Computed values

According to PBEsol on HSE06 geometries, the Sr–F complex (Sr$_{\mathrm{Hf}}$–F$_{\mathrm{O}}$) in monoclinic HfO$_{2}$ (charge 0, spin 1/2, on the O site with 3 Hf at a mean 2.08 Å, about C1 symmetry, nucleus: Sr with 1 F at 2.30 Å and 6 O at 2.31 to 2.47 Å, part of the defect, 2.37 Å from the atom with the most spin) (remark: this charge is never the stable one; the sign means little, as η is near 1) has a C$_{Q}$(⁸⁷Sr) of -66.3 MHz.

At the HSE06 hybrid DFT level, the Y–Sr complex (Y$_{\mathrm{Hf}}$–Sr$_{\mathrm{Hf}}$) in ZrHfO$_{4}$ (space group Pc, #7) (polar orthorhombic phase, Hf and Zr in alternate (001) planes, charge 0, spin 1/2, about C1 symmetry, nucleus: Sr with 8 O at 2.34 to 2.86 Å, part of the defect, 2.45 Å from the atom with the most spin) (remark: a lower, rearranged state exists) shows a C$_{Q}$(⁸⁷Sr) of -85.3 MHz, a quadrupole asymmetry parameter of 0.77, a Voronoi atomic spin population ρ of 0.000 electrons, a local s-channel spin population (PAW-sphere projection) of -0.001 electrons, a local p-channel spin population (PAW-sphere projection) of 0.001 electrons and a d contribution to the site's PAW-sphere spin magnetisation of -0.001 electrons.